DFT results

We ran r²SCAN on r²SCAN+rVV10 geometries on an As atom (bonded to 3 H, and to Hf of the surface) of intact adsorbed AsH3 on fluorinated (001) surface of monoclinic HfO2 with a bridging F coverage of 7.6 nm⁻² (surface concentration Γ = 0.95 nm⁻²) (remark: one of several forms of this termination; the surface is metastable, as it has a lower form) and found that its net Bader charge of the arsenic atom in the ground state is 0.71 e, its Bader charge on core-ionised As, counting the hole's positive charge is 0.52 e and its adsorbate Bader electron gain in the core-hole state (overstates charge transfer) is 0.17.
We ran r2SCAN on a Ga vacancy complexed with Te incorporated on the As sublattice (V_{Ga}–Te_{As}) in CuAu-type GaInAs2 (In and Ga in alternate (001) planes (the real alloy is mostly random), charge -2, atom: As with 1 Ga at 2.43 Å and 2 In at 2.60 Å, 2.2 Å from the defect) and found that its net Bader charge on As in the ground state is -0.54 e and its Bader charge difference Δq of As (defective minus pristine crystal) is 0.15 e.
When Si incorporated on the As sublattice complexed with Ga on the As site (Si_{As}–Ga_{As}) in ZB gallium(III) arsenide (charge -1, atom: As with 4 Ga at 2.42 to 2.46 Å, 4.0 Å from the defect) is calculated with r2SCAN, the net Bader charge on As in the ground state is -0.67 e and the Bader charge difference Δq of As (defective minus pristine crystal) is 0.00 e.
We ran r2SCAN on Sc incorporated on the Si sublattice complexed with As incorporated on the Si sublattice (Sc_{Si}–As_{Si}) in 4H-silicon carbide (#186) (4H polytype, charge 0, on the Si site with 4 C at 1.89 to 1.90 Å and the Si site with 4 C at 1.88 to 1.89 Å, atom: As with 4 C at 1.88 to 1.94 Å, part of the defect) and found that its net Bader charge on As in the ground state is 1.30 e.